Relaxed structures from a DFT study of Ga on C's site at the intrinsic stacking fault on (111) in C (Fd-3m)

They can include metastable forms, forms that only their symmetry keeps from distorting, and reference structures, such as a clean host or a free molecule. Many lattices were held, and may come from another functional. Learned potentials proposed many of the starting structures, and made any amorphous part.

A periodic cell with the fault and a point defect at one site (263 C and 1 Ga atoms), relaxed in r2SCAN:
264
Lattice="7.5537 -4.3611 0 0 8.7223 0 0 0 22.6721" pbc="T T T"
C 6.294 -2.18 1.503
C 0.002 0.001 1.5
C 2.518 0 1.504
C 5.035 0.001 1.5
C 1.259 2.18 1.504
C 3.777 2.18 1.504
C 6.296 2.181 1.503
C 0 4.361 1.503
C 2.518 4.359 1.5
C 5.037 4.361 1.503
C 1.259 6.541 1.503
C 3.777 6.541 1.503
C 5.036 -2.908 2.016
C 1.259 -0.727 2.015
C 3.777 -0.727 2.015
C 6.291 -0.725 2.012
C 0 1.454 2.015
C 2.518 1.453 2.019
C 5.036 1.454 2.015
C 1.259 3.634 2.015
C 3.777 3.634 2.015
C 6.299 3.636 2.012
C 0 5.815 2.016
C 2.518 5.81 2.012
C 6.288 -0.723 3.547
C 6.302 3.638 3.547
C 2.518 5.807 3.547
C 5.036 -2.908 3.556
C 7.552 -2.906 3.553
C 3.777 -0.73 3.553
C 2.518 1.453 3.561
C 5.038 1.455 3.553
C 1.257 3.635 3.553
C 3.78 3.635 3.553
C 0 5.815 3.556
C 1.26 7.993 3.553
C 6.297 -3.633 4.068
C 5.034 -1.454 4.068
C 7.541 -1.447 4.054
C 1.258 0.726 4.072
C 3.779 0.726 4.071
C 6.294 0.728 4.068
C 2.518 2.909 4.071
C 5.049 2.914 4.054
C 1.258 5.085 4.068
C 3.778 5.085 4.068
C 0.003 7.269 4.068
C 2.518 7.254 4.054
C 6.296 -3.63 5.61
C 5.032 -1.455 5.61
C 7.532 -1.441 5.577
C 1.253 0.723 5.611
C 3.784 0.723 5.611
C 6.294 0.731 5.61
C 2.518 2.915 5.611
C 5.059 2.92 5.577
C 1.256 5.085 5.61
C 3.78 5.085 5.61
C 2.518 7.242 5.577
C 0.004 7.267 5.61
C 6.286 -2.177 6.124
C 2.518 -0.045 6.101
C 5.037 -0.001 6.129
C 7.547 0.005 6.124
C 1.22 2.203 6.101
C 3.816 2.203 6.101
C 6.304 2.184 6.124
C 2.518 4.362 6.129
C 5.043 4.367 6.124
C 1.258 6.532 6.124
C 3.778 6.532 6.124
C 0 8.722 6.13
C 2.518 -0.228 7.586
C 1.062 2.294 7.586
C 3.974 2.294 7.585
C 6.262 -2.175 7.677
C 0.002 0.001 7.673
C 5.034 0.001 7.673
C 7.533 0.025 7.677
C 6.328 2.186 7.677
C 2.518 4.359 7.673
C 5.057 4.386 7.677
C 1.248 6.51 7.677
C 3.789 6.51 7.677
C 5.036 -2.908 8.194
C 7.514 -2.892 8.186
C 3.784 -0.77 8.186
C 6.285 -0.721 8.196
Ga 2.518 1.453 8.2
C 5.077 1.469 8.186
C 6.305 3.64 8.196
C 1.225 3.661 8.186
C 3.811 3.661 8.186
C 0 5.815 8.194
C 2.518 5.803 8.196
C 1.253 7.952 8.186
C 5.036 -2.908 9.742
C 3.772 -0.731 9.748
C 6.289 -0.724 9.743
C -0.001 1.46 9.748
C 5.037 1.46 9.748
C 1.253 3.632 9.748
C 3.783 3.632 9.748
C 6.301 3.638 9.743
C 0 5.814 9.742
C 2.518 5.807 9.743
C 1.264 7.991 9.748
C 2.518 1.453 9.968
C 6.296 -3.631 10.264
C 5.033 -1.455 10.264
C 7.55 -1.452 10.267
C 1.252 0.722 10.321
C 3.784 0.722 10.321
C 6.294 0.73 10.264
C 2.518 2.915 10.321
C 5.04 2.909 10.267
C 1.257 5.085 10.264
C 3.779 5.085 10.264
C 0.003 7.268 10.264
C 2.518 7.264 10.267
C 2.518 -1.453 11.835
C 5.037 -1.456 11.832
C 6.297 0.727 11.832
C 0.001 2.907 11.835
C 5.036 2.907 11.835
C 7.553 2.905 11.832
C 1.258 5.09 11.832
C 3.778 5.09 11.832
C 6.293 5.088 11.832
C 1.24 0.715 11.867
C 3.797 0.715 11.867
C 2.518 2.93 11.867
C 5.036 -2.908 12.353
C 7.547 -2.909 12.368
C 3.782 -0.733 12.368
C 6.296 -0.728 12.354
C 2.518 1.453 12.379
C 5.043 1.452 12.367
C 1.257 3.641 12.367
C 3.78 3.641 12.368
C 6.294 3.633 12.354
C 0 5.814 12.353
C 2.518 5.816 12.354
C 1.255 7.989 12.368
C 5.036 -2.908 13.918
C 7.55 -2.906 13.925
C 3.778 -0.732 13.925
C 6.294 -0.727 13.918
C 2.518 1.453 13.928
C 5.04 1.455 13.925
C 1.256 3.637 13.924
C 3.781 3.637 13.925
C 6.296 3.635 13.918
C 0 5.814 13.918
C 2.518 5.814 13.918
C 1.259 7.991 13.925
C 5.036 -1.455 14.438
C 7.552 -1.453 14.439
C 1.257 0.726 14.441
C 3.779 0.726 14.441
C 6.296 0.727 14.438
C 2.518 2.909 14.441
C 5.038 2.908 14.439
C 1.258 5.089 14.437
C 3.778 5.089 14.438
C 6.294 5.088 14.438
C 0 7.267 14.438
C 2.518 7.266 14.44
C 5.037 -1.455 15.975
C 7.553 -1.453 15.975
C 1.258 0.726 15.976
C 3.778 0.726 15.976
C 6.296 0.726 15.974
C 2.518 2.908 15.976
C 5.037 2.908 15.975
C 1.259 5.089 15.974
C 3.777 5.089 15.974
C 6.294 5.087 15.974
C 0 7.268 15.974
C 2.518 7.267 15.975
C 3.777 -2.181 16.488
C 6.295 -2.181 16.487
C 2.518 -0.001 16.487
C 5.037 -0.001 16.487
C 1.259 2.181 16.487
C 3.778 2.181 16.487
C 6.295 2.18 16.487
C 0 4.361 16.488
C 2.518 4.362 16.487
C 5.036 4.361 16.487
C 1.259 6.541 16.488
C -0.001 8.722 16.487
C 3.777 -2.181 18.025
C 6.295 -2.181 18.025
C 0 0 18.025
C 2.518 0 18.025
C 5.037 0 18.025
C 1.259 2.18 18.025
C 3.777 2.18 18.025
C 6.295 2.18 18.025
C 0 4.361 18.025
C 2.518 4.361 18.025
C 5.036 4.361 18.025
C 1.259 6.542 18.025
C 5.036 -2.908 18.538
C 1.259 -0.727 18.537
C 3.777 -0.727 18.537
C 6.295 -0.727 18.537
C 0 1.453 18.537
C 2.518 1.454 18.537
C 5.036 1.453 18.537
C 1.259 3.634 18.537
C 3.777 3.634 18.537
C 6.295 3.634 18.537
C 0 5.815 18.538
C 2.518 5.815 18.537
C 5.036 -2.908 20.075
C 1.259 -0.727 20.075
C 3.777 -0.727 20.075
C 6.295 -0.727 20.075
C 0 1.453 20.075
C 2.518 1.453 20.075
C 5.036 1.453 20.075
C 1.259 3.634 20.075
C 3.777 3.634 20.075
C 6.295 3.634 20.075
C 0 5.815 20.075
C 2.518 5.815 20.075
C 6.295 -3.635 20.587
C 2.518 -1.454 20.587
C 5.036 -1.454 20.587
C 1.26 0.727 20.587
C 3.777 0.727 20.587
C 6.295 0.727 20.587
C 0 2.907 20.588
C 2.518 2.907 20.587
C 5.036 2.907 20.588
C 1.259 5.088 20.587
C 3.777 5.088 20.587
C 0 7.268 20.587
C 6.295 -3.634 22.125
C 2.518 -1.454 22.125
C 5.036 -1.454 22.125
C 1.26 0.727 22.125
C 3.777 0.727 22.125
C 6.295 0.727 22.125
C 0 2.907 22.126
C 2.518 2.907 22.125
C 5.036 2.907 22.126
C 1.259 5.088 22.125
C 3.777 5.088 22.125
C 0.001 7.268 22.125
C 3.777 -2.181 22.637
C 6.295 -2.181 22.637
C 0.001 0 22.636
C 2.518 0 22.638
C 5.035 0 22.636
C 1.26 2.18 22.638
C 3.777 2.18 22.638
C 6.295 2.18 22.637
C 0 4.361 22.637
C 2.518 4.36 22.636
C 5.036 4.361 22.637
C 1.259 6.541 22.637

A periodic cell with the fault and a point defect at one site (263 C and 1 Ga atoms), relaxed in r2SCAN:
264
Lattice="7.5537 -4.3611 0 0 8.7223 0 0 0 22.6721" pbc="T T T"
C 2.518 -0.227 1.421
C 1.064 2.293 1.422
C 3.973 2.293 1.421
C 6.262 -2.175 1.509
C 0.002 0.001 1.505
C 5.034 0.001 1.504
C 7.533 0.025 1.509
C 6.328 2.185 1.509
C 2.518 4.358 1.504
C 5.057 4.386 1.509
C 1.247 6.51 1.509
C 3.789 6.51 1.509
C 5.036 -2.908 2.027
C 7.513 -2.892 2.017
C 3.784 -0.771 2.017
C 6.285 -0.722 2.027
Ga 2.519 1.453 2.043
C 5.077 1.469 2.017
C 6.305 3.639 2.027
C 1.225 3.661 2.017
C 3.811 3.662 2.017
C 0 5.814 2.026
C 2.518 5.803 2.027
C 1.252 7.951 2.017
C 5.036 -2.908 3.577
C 7.552 -2.902 3.581
C 3.773 -0.732 3.581
C 6.289 -0.724 3.575
C 5.038 1.459 3.581
C 1.253 3.633 3.581
C 3.783 3.633 3.581
C 6.3 3.637 3.575
C 0 5.814 3.577
C 2.518 5.808 3.576
C 1.263 7.99 3.581
C 2.518 1.453 3.82
C 6.296 -3.633 4.094
C 5.034 -1.454 4.094
C 7.55 -1.452 4.094
C 6.294 0.728 4.094
C 5.039 2.909 4.094
C 1.258 5.086 4.094
C 3.778 5.086 4.094
C 0.002 7.268 4.094
C 2.518 7.264 4.094
C 1.248 0.72 4.15
C 3.788 0.72 4.15
C 2.518 2.92 4.15
C 5.037 -1.455 5.641
C 7.551 -1.453 5.64
C 6.296 0.726 5.641
C 5.038 2.908 5.64
C 7.552 2.906 5.641
C 1.259 5.089 5.641
C 3.777 5.089 5.641
C 6.293 5.087 5.641
C 2.518 7.265 5.64
C 1.236 0.714 5.673
C 3.799 0.714 5.673
C 2.518 2.933 5.673
C 3.778 -2.181 6.153
C 6.294 -2.182 6.153
C 2.518 -0.006 6.165
C 5.046 -0.006 6.172
C 1.254 2.183 6.165
C 3.782 2.183 6.165
C 6.295 2.179 6.153
C 0.001 4.362 6.153
C 2.518 4.372 6.172
C 5.035 4.362 6.153
C 7.544 4.355 6.172
C 1.258 6.541 6.153
C 3.777 -2.181 7.696
C 6.295 -2.182 7.696
C 2.518 -0.003 7.7
C 5.043 -0.004 7.704
C 1.256 2.182 7.7
C 3.78 2.182 7.7
C 6.295 2.179 7.696
C 0.001 4.361 7.696
C 2.518 4.369 7.704
C 5.035 4.361 7.696
C 7.547 4.357 7.704
C 1.259 6.542 7.696
C 5.036 -2.908 8.208
C 7.552 -2.909 8.212
C 3.779 -0.729 8.212
C 6.298 -0.729 8.213
C 2.518 1.453 8.21
C 5.038 1.452 8.212
C 1.259 3.636 8.212
C 3.777 3.636 8.212
C 6.292 3.632 8.213
C 0 5.814 8.208
C 2.518 5.818 8.213
C 1.257 7.994 8.212
C 5.036 -2.908 9.746
C 3.778 -0.728 9.748
C 6.297 -0.729 9.749
C -0.001 1.453 9.748
C 2.518 1.453 9.747
C 5.037 1.453 9.748
C 1.259 3.635 9.748
C 3.778 3.635 9.748
C 6.293 3.633 9.749
C 0 5.814 9.746
C 2.518 5.817 9.749
C 1.258 7.994 9.748
C 2.518 -1.454 10.266
C 5.037 -1.454 10.264
C 1.259 0.726 10.264
C 3.778 0.726 10.264
C 6.296 0.726 10.264
C 0.001 2.907 10.266
C 2.518 2.907 10.264
C 5.036 2.907 10.266
C 1.259 5.088 10.264
C 3.777 5.088 10.264
C 6.294 5.087 10.264
C 0 7.268 10.264
C 6.295 -3.635 11.824
C 2.518 -1.454 11.824
C 5.036 -1.454 11.824
C 1.259 0.726 11.824
C 3.777 0.726 11.824
C 6.295 0.726 11.824
C 0.001 2.907 11.825
C 2.519 2.907 11.824
C 5.036 2.907 11.824
C 1.259 5.088 11.824
C 3.777 5.088 11.824
C 0 7.268 11.824
C 5.036 -2.908 12.345
C 1.259 -0.727 12.345
C 3.777 -0.727 12.345
C 6.295 -0.727 12.345
C 0.001 1.453 12.345
C 2.518 1.453 12.344
C 5.036 1.453 12.345
C 1.26 3.634 12.345
C 3.777 3.634 12.345
C 6.295 3.634 12.345
C 0 5.814 12.345
C 2.518 5.815 12.345
C 5.036 -2.908 13.904
C 1.259 -0.727 13.904
C 3.777 -0.727 13.904
C 6.295 -0.727 13.904
C 0 1.453 13.904
C 2.518 1.453 13.904
C 5.036 1.453 13.904
C 1.26 3.634 13.904
C 3.777 3.634 13.904
C 6.295 3.634 13.904
C 0 5.814 13.904
C 2.518 5.815 13.904
C 6.295 -3.635 14.421
C 2.518 -1.454 14.421
C 5.036 -1.454 14.421
C 1.26 0.727 14.421
C 3.777 0.727 14.421
C 6.295 0.726 14.421
C 0.001 2.907 14.421
C 2.518 2.907 14.421
C 5.036 2.907 14.421
C 1.259 5.088 14.421
C 3.777 5.088 14.421
C 0 7.268 14.421
C 6.295 -3.635 15.957
C 2.518 -1.454 15.957
C 5.036 -1.454 15.957
C 1.26 0.727 15.957
C 3.777 0.727 15.957
C 6.295 0.727 15.957
C 0 2.907 15.957
C 2.518 2.907 15.957
C 5.036 2.907 15.958
C 1.259 5.087 15.957
C 3.777 5.087 15.957
C 0.001 7.268 15.957
C 3.777 -2.181 16.47
C 6.295 -2.181 16.469
C 0.001 0 16.469
C 2.518 0 16.47
C 5.035 0 16.468
C 1.26 2.18 16.47
C 3.777 2.18 16.47
C 6.295 2.18 16.47
C 0 4.361 16.47
C 2.518 4.36 16.469
C 5.036 4.361 16.47
C 1.259 6.541 16.47
C 6.294 -2.181 18.007
C 0.002 0 18.005
C 2.518 0 18.009
C 5.035 0 18.005
C 1.26 2.18 18.009
C 3.777 2.18 18.009
C 6.296 2.181 18.007
C 0 4.361 18.007
C 2.518 4.359 18.005
C 5.037 4.361 18.007
C 1.259 6.54 18.007
C 3.777 6.54 18.007
C 5.036 -2.908 18.521
C 1.259 -0.727 18.52
C 3.777 -0.727 18.52
C 6.292 -0.725 18.517
C 0 1.453 18.52
C 2.518 1.453 18.524
C 5.036 1.453 18.52
C 1.259 3.634 18.52
C 3.777 3.634 18.52
C 6.299 3.636 18.517
C 0 5.814 18.521
C 2.518 5.81 18.517
C 5.036 -2.908 20.06
C 7.552 -2.906 20.058
C 3.777 -0.73 20.058
C 6.289 -0.724 20.052
C 2.518 1.453 20.065
C 5.038 1.455 20.058
C 1.257 3.634 20.058
C 3.78 3.634 20.058
C 6.302 3.637 20.052
C 0 5.814 20.06
C 2.518 5.807 20.052
C 1.26 7.992 20.058
C 6.297 -3.633 20.572
C 5.034 -1.454 20.572
C 7.542 -1.447 20.559
C 1.258 0.725 20.576
C 3.779 0.725 20.576
C 6.294 0.728 20.572
C 2.518 2.908 20.576
C 5.048 2.914 20.559
C 1.259 5.085 20.572
C 3.778 5.085 20.572
C 0.003 7.268 20.572
C 2.518 7.254 20.559
C 6.296 -3.631 22.114
C 5.032 -1.455 22.114
C 7.532 -1.442 22.083
C 1.253 0.723 22.116
C 3.783 0.723 22.116
C 6.294 0.73 22.114
C 2.518 2.914 22.117
C 5.058 2.92 22.083
C 1.256 5.084 22.114
C 3.78 5.085 22.114
C 2.518 7.243 22.083
C 0.004 7.267 22.114
C 6.286 -2.178 22.628
C 2.518 -0.044 22.607
C 5.037 -0.001 22.634
C 7.547 0.005 22.628
C 1.221 2.202 22.607
C 3.815 2.202 22.607
C 6.304 2.183 22.628
C 2.518 4.361 22.634
C 5.043 4.366 22.628
C 1.258 6.532 22.628
C 3.778 6.532 22.628
C -0.001 8.721 22.634

A periodic cell with the fault and a point defect at one site (263 C and 1 Ga atoms), relaxed in r2SCAN:
264
Lattice="7.5537 -4.3611 0 0 8.7223 0 0 0 22.6721" pbc="T T T"
C 3.772 -2.177 1.52
C 6.289 -2.182 1.525
C 2.52 0.006 1.525
C 5.036 0 1.521
C 1.265 2.18 1.525
C 3.783 2.184 1.52
C 6.299 2.176 1.525
C 0 4.355 1.52
C 2.518 4.361 1.521
C 5.034 4.367 1.525
C 1.256 6.537 1.525
C 0 0 1.764
C 5.033 -2.905 2.038
C 3.776 -0.725 2.038
C 6.294 -0.728 2.038
C 2.522 1.456 2.038
C 5.038 1.454 2.038
C 1.26 3.633 2.038
C 3.778 3.636 2.038
C 0.001 5.811 2.038
C 2.517 5.815 2.038
C 1.27 -0.733 2.095
C 0 1.466 2.094
C 6.284 3.628 2.095
C 5.034 -2.906 3.584
C 1.282 -0.739 3.617
C 3.779 -0.727 3.585
C 6.295 -0.725 3.585
C 0 1.48 3.617
C 2.521 1.455 3.584
C 5.035 1.453 3.585
C 1.26 3.636 3.585
C 3.776 3.634 3.585
C 6.273 3.622 3.617
C 0 5.812 3.584
C 2.52 5.814 3.585
C 6.29 -3.631 4.109
C 2.528 -1.459 4.116
C 5.037 -1.453 4.097
C 1.264 0.73 4.109
C 3.778 0.726 4.097
C 6.294 0.727 4.097
C 0 2.919 4.116
C 2.518 2.909 4.097
C 5.026 2.902 4.116
C 1.26 5.088 4.098
C 3.777 5.087 4.097
C 0 7.263 4.109
C 6.293 -3.632 5.645
C 2.525 -1.457 5.649
C 5.037 -1.453 5.64
C 1.262 0.729 5.645
C 3.777 0.727 5.64
C 6.295 0.727 5.64
C 0.001 2.916 5.649
C 2.518 2.908 5.64
C 5.029 2.904 5.649
C 1.26 5.089 5.64
C 3.777 5.088 5.64
C 0.001 7.266 5.645
C 3.781 -2.182 6.157
C 6.295 -2.178 6.156
C 0.001 0 6.153
C 2.521 -0.001 6.156
C 5.036 0 6.152
C 1.26 2.183 6.156
C 3.774 2.179 6.157
C 6.293 2.179 6.156
C 0.001 4.365 6.158
C 2.518 4.361 6.152
C 5.034 4.361 6.156
C 1.261 6.541 6.156
C 3.78 -2.182 7.694
C 6.295 -2.179 7.693
C 0.001 0 7.692
C 2.52 0 7.693
C 5.036 0 7.692
C 1.26 2.182 7.693
C 3.775 2.18 7.694
C 6.295 2.18 7.693
C 0.001 4.364 7.694
C 2.519 4.361 7.692
C 5.036 4.361 7.693
C 1.26 6.541 7.693
C 5.037 -2.907 8.207
C 1.26 -0.727 8.205
C 3.778 -0.727 8.206
C 6.295 -0.726 8.206
C 0.001 1.454 8.205
C 2.518 1.454 8.207
C 5.036 1.454 8.206
C 1.26 3.635 8.206
C 3.777 3.634 8.206
C 6.295 3.634 8.205
C 0.001 5.816 8.207
C 2.519 5.815 8.206
C 5.037 -2.907 9.742
C 1.26 -0.727 9.742
C 3.778 -0.727 9.742
C 6.295 -0.726 9.742
C 0.001 1.454 9.741
C 2.518 1.454 9.742
C 5.036 1.454 9.742
C 1.26 3.635 9.742
C 3.777 3.634 9.742
C 6.295 3.634 9.741
C 0.001 5.815 9.742
C 2.519 5.815 9.742
C 6.296 -3.634 10.258
C 2.519 -1.454 10.258
C 5.037 -1.454 10.259
C 1.259 0.727 10.259
C 3.777 0.727 10.259
C 6.295 0.727 10.259
C 0.001 2.908 10.258
C 2.519 2.908 10.259
C 5.036 2.907 10.258
C 1.26 5.088 10.259
C 3.778 5.088 10.259
C 0.001 7.269 10.259
C 6.295 -3.634 11.818
C 2.518 -1.454 11.818
C 5.036 -1.454 11.818
C 1.26 0.727 11.818
C 3.777 0.727 11.818
C 6.295 0.727 11.818
C 0.001 2.907 11.818
C 2.519 2.907 11.818
C 5.036 2.907 11.818
C 1.26 5.088 11.818
C 3.778 5.088 11.818
C 0.001 7.269 11.818
C 5.037 -2.907 12.339
C 1.259 -0.727 12.339
C 3.777 -0.727 12.339
C 6.295 -0.727 12.339
C 0.001 1.454 12.339
C 2.519 1.454 12.339
C 5.036 1.454 12.339
C 1.26 3.634 12.339
C 3.778 3.634 12.339
C 6.296 3.634 12.339
C 0.001 5.815 12.339
C 2.518 5.815 12.339
C 5.036 -2.907 13.899
C 1.259 -0.727 13.898
C 3.777 -0.727 13.898
C 6.295 -0.727 13.898
C 0.001 1.453 13.898
C 2.518 1.454 13.899
C 5.037 1.454 13.898
C 1.259 3.634 13.898
C 3.778 3.634 13.898
C 6.296 3.634 13.898
C 0.001 5.815 13.899
C 2.518 5.815 13.898
C 6.296 -3.635 14.416
C 2.518 -1.453 14.414
C 5.036 -1.454 14.415
C 1.259 0.727 14.416
C 3.778 0.727 14.415
C 6.295 0.727 14.415
C 0.001 2.906 14.414
C 2.519 2.908 14.415
C 5.037 2.908 14.414
C 1.26 5.088 14.415
C 3.777 5.088 14.415
C 0.001 7.269 14.416
C 2.517 -1.453 15.949
C 0 2.906 15.949
C 5.038 2.908 15.949
C 6.295 -3.635 15.953
C 5.035 -1.454 15.951
C 1.259 0.727 15.953
C 3.778 0.727 15.951
C 6.295 0.726 15.951
C 2.519 2.908 15.951
C 1.259 5.087 15.951
C 3.777 5.088 15.951
C 0 7.269 15.953
C 3.774 -2.179 16.461
C 6.295 -2.181 16.464
C 0 0 16.468
C 2.518 0 16.464
C 5.036 0 16.465
C 1.259 2.18 16.464
C 3.781 2.182 16.461
C 6.295 2.18 16.464
C 0 4.357 16.461
C 2.518 4.361 16.465
C 5.036 4.361 16.464
C 1.259 6.541 16.464
C 3.771 -2.177 17.996
C 6.293 -2.18 18.002
C 0 0 18.01
C 2.52 0.002 18.002
C 5.036 0 18.004
C 1.262 2.181 18.002
C 3.784 2.184 17.996
C 6.296 2.178 18.002
C 0 4.354 17.996
C 2.518 4.361 18.004
C 5.035 4.363 18.002
C 1.259 6.539 18.002
C 5.024 -2.901 18.503
C 1.261 -0.728 18.521
C 3.776 -0.725 18.516
C 6.294 -0.729 18.517
C 0 1.455 18.521
C 2.53 1.46 18.503
C 5.038 1.454 18.516
C 1.26 3.632 18.517
C 3.779 3.636 18.516
C 6.294 3.633 18.521
C 0 5.801 18.503
C 2.516 5.815 18.517
C 5.014 -2.895 20.027
C 2.54 1.466 20.027
C 0 5.79 20.027
C 1.265 -0.73 20.061
C 3.776 -0.723 20.058
C 6.292 -0.73 20.058
C 0 1.461 20.061
C 5.04 1.453 20.058
C 1.262 3.631 20.059
C 3.778 3.638 20.058
C 6.289 3.631 20.061
C 2.514 5.814 20.058
C 6.257 -3.612 20.551
C 2.519 -1.454 20.578
C 5.029 -1.448 20.572
C 1.297 0.749 20.551
C 3.786 0.73 20.572
C 6.294 0.718 20.572
C 0 2.908 20.578
C 2.525 2.913 20.572
C 5.035 2.907 20.578
C 1.261 5.079 20.572
C 3.769 5.091 20.572
C 0 7.225 20.551
C 6.1 -3.521 22.038
C 1.455 0.84 22.038
C 0 7.043 22.038
C 2.517 -1.453 22.121
C 5.015 -1.428 22.125
C 3.81 0.733 22.125
C 6.284 0.695 22.125
C 0 2.905 22.121
C 2.54 2.933 22.125
C 5.038 2.908 22.121
C 1.271 5.057 22.125
C 3.744 5.094 22.125
C 3.768 -2.175 22.643
C 6.261 -2.153 22.634
C 2.56 0.016 22.634
C 5.036 0 22.643
C 6.288 2.137 22.634
C 1.294 2.209 22.634
C 3.787 2.186 22.643
C 0 4.35 22.643
C 2.518 4.361 22.643
C 4.995 4.377 22.634
C 1.266 6.498 22.634
Ga 0.001 0 22.66
